Calculated properties

| formula | symmetry | system | functional | remark | surface energy [J/m2] |
|---|---|---|---|---|---|
| CuPd3Zn | Cmcm | (110)-oriented surface, 7.9 Å film | r2SCAN | - | 1.72 |
| AgZn4 | Immm | (001)-oriented surface, 20.4 Å film | LDA | doubtful: it includes the strain energy of another functional's geometry | 1.49 |
| C2Ti2V | C2/m | (001)-oriented surface, 5.5 Å film | HSE06 | doubtful: it includes the strain energy of another functional's geometry | 2.63 |
| Au2SbTe | R-3m | (11-20) surface, 6.1 Å film | MACE-MPA-0 (machine-learned potential) | - | 0.41 |
| H6PtRb2 | Fm-3m | (110)-oriented surface, 8.9 Å film | PET-MAD-S 1.6 (machine-learned potential) | - | 0.24 |
| VMoN | P4/nmm | (100) surface, 4.3 Å film | r2SCAN | - | 2.78 |
| NbRu2Zr | Fm-3m | (110)-oriented surface, 4.5 Å film | PBEsol | - | 2.02 |
| BaInPd | C2/m | (001)-oriented surface, 22.8 Å film | rev-vdW-DF2 | doubtful: it includes the strain energy of another functional's geometry | 0.53 |
| CuGaHf2 | Fm-3m | (110)-oriented surface, 9.2 Å film | PBEsol | - | 1.88 |
| AlCaGaZn2 | Imm2 | (100)-oriented surface, 12.2 Å film | r2SCAN | - | 1.14 |
| GeSc3Te2 | Fddd | (010)-oriented surface, 8.5 Å film | r2SCAN+SOC | doubtful: it includes the strain energy of another functional's geometry | 0.59 |
| BaLa3 | P4/mmm | (110) surface, 13.1 Å film | HISS | doubtful: it includes the strain energy of another functional's geometry | 0.53 |
| BaCa4Te5 | C2/m | (110)-oriented surface, 8.6 Å film | PBEsol | - | 0.71 |
| PdCu3 | I4/mmm | (100) surface, 3.7 Å film | r2SCAN+SOC | doubtful: it includes the strain energy of another functional's geometry | 1.75 |
| GeS (germanium(II) sulfide) | R3m | (11-20)-oriented surface, 5.6 Å film | PET-OMAD-S (machine-learned potential) | - | 0.51 |
| CGa2Mn2Sc2 | C2/m | (100)-oriented surface, 4.3 Å film | PBEsol | - | 2.29 |
| FeSbZr | P63mc | (11-20)-oriented surface, 8.6 Å film | MS0 | doubtful: it includes the strain energy of another functional's geometry | 1.42 |
| CrLiSe2 | R-3m | (11-20)-oriented surface, 11.0 Å film | HISS | doubtful: it includes the strain energy of another functional's geometry | 0.88 |
| AgAuIn2Ni | P3m1 | (11-20)-oriented surface, 6.6 Å film | PBEsol | - | 1.00 |
| Cs4O4Ru | C2/m | (010)-oriented surface, 9.9 Å film | PBEsol | - | 0.42 |
| AgPd5Sc4 | P4/mmm | (110)-oriented surface, 7.0 Å film | PET-OMat-S (machine-learned potential) | - | 1.11 |
| In2Li3 | R-3m | (10-11)-oriented surface, 11.7 Å film | AM05 | - | 0.78 |
| N3Sc2Y | P4/nmm | (100)-oriented surface, 6.5 Å film | r2SCAN | - | 2.37 |
| CN2Nb6 | P-31m | (10-10)-oriented surface, 18.4 Å film | PET-OMat-S (machine-learned potential) | - | 2.39 |
| AuIn2 | Fm-3m | (311)-oriented surface, 11.8 Å film | PET-OMat-S (machine-learned potential) | - | 0.62 |
| CS5Y5 | C2/m | (010)-oriented surface, 8.1 Å film | PET-OMat-S (machine-learned potential) | - | 0.56 |
| AsCuGeS | R3m | (11-20)-oriented surface, 9.6 Å film | SevenNet-0 (machine-learned potential) | - | 0.36 |
| Mo2Nb3W | Imma | (001)-oriented surface, 20.3 Å film | HSE06 | doubtful: it includes the strain energy of another functional's geometry | 2.99 |
| AlPd2Sr | R-3m | (10-10)-oriented surface, 10.0 Å film | r2SCAN+rVV10 | - | 1.40 |
| O3PdRa2 | Immm | (001)-oriented surface, 20.2 Å film | r2SCAN | - | 0.43 |
| Fr2RbLuF6 | Fm-3m | (110) surface, 6.8 Å film | PBEsol | - | 0.22 |
| CuGe2Pt3Sc3 | P-62m | (10-10)-oriented surface, 22.7 Å film | r2SCAN | - | 1.80 |